Compound  Space group  Functional  E_form [eV atom⁻¹]
double perovskite MoMgSr₂O₆  I4/m, tetragonal  r2SCAN+U  -2.9